[r²SCAN] Mn2Fe3Al4 (C2/m), (110) surface: work function = 4.70 eV
[r²SCAN] NbGe (P2_13), (100) face: work function = 4.08 eV
[r²SCAN+rVV10] MgTi3N4 (I4/mmm), (100) face: work function = 2.78 eV
[r²SCAN] YNiCu (Pmma), (012) surface, no spin: work function = 3.62 eV
[r²SCAN] Mn5Si3-type pentatitanium trisilicide, (11-22) face: work function = 3.91 eV [measured: Ti5Si3 (P63/mcm): work function = 3.71 eV]
[r²SCAN+rVV10] ordered Cs0.25K0.75 (P6_3/mmc), (0001) face: work function = 2.27 eV
[r²SCAN+rVV10] Gd2Sb (I4/mmm), (001) face: work function = 2.62 eV
[r²SCAN] Mn2B3 (Cmcm), (131) face, spin polarisation off: work function = 5.13 eV
[r²SCAN] La4Ge5Si2 (P2/m), (210) surface: work function = 3.44 eV
[r²SCAN] Ti15TaS32 (R-3m), (10-11) face: work function = 5.78 eV
[r²SCAN] LaCu3O4 (Pm-3n), (110) face: work function = 5.21 eV
[r²SCAN] Th5Rh2 (C2/c), (311) face: work function = 3.31 eV
[r²SCAN] Tm5In3 (P6_3/mcm), (11-22) face: work function = 3.47 eV
[r²SCAN] Ir7In (Fm-3m), (110) face: work function = 4.76 eV
[r²SCAN] B20 NiSi (P213), (201) surface, no spin: work function = 4.75 eV [measured: NiSi (Pnma): work function = 4.84 eV]
[r²SCAN] L10 CuAu, (110) face: work function = 4.88 eV
[r²SCAN] Y6RhAg5 (Cmmm), (010) face: work function = 3.32 eV
[r²SCAN] Ta4V9 (R-3m), (20-25) surface: work function = 4.17 eV
[r²SCAN] niobium digermanide (P6_222), (11-21) face: work function = 4.32 eV
[r²SCAN] Co4Ni5 (I4/mmm), (211) face: work function = 4.50 eV
[r²SCAN] Pd4Se (P-421c), (001) surface: work function = 4.94 eV
[r²SCAN] ZrMoMn (Cmcm), (130) face: work function = 3.85 eV
[r²SCAN] InHf6N3 (P2_1/m), (20-1) face: work function = 4.12 eV
[r²SCAN+rVV10] Sc5S2 (C2/c), (311) surface: work function = 3.24 eV
[r²SCAN] ordered Hf0.75Ti0.25N (R-3m), (01-18) face: work function = 2.23 eV
[r²SCAN] B20 PtAl, (100) face: work function = 4.48 eV
[r²SCAN+rVV10] CoIn2 (Fddd), (111) face: work function = 4.11 eV
[r²SCAN] Heusler Ni2HfAl, (110) face, spin polarisation off: work function = 4.10 eV
[GGA-PBEsol] TbNiGe2 (Cmcm), (131) face, spin polarisation off: work function = 4.16 eV
[r²SCAN] Hf2In4Ga (P4/mbm), (110) face: work function = 3.98 eV
[r²SCAN] Li3Cu8 (P-1), (012) face: work function = 3.87 eV
[LDA] ThCr2Si2C (P4/mmm), (101) face, spin polarisation off: work function = 4.48 eV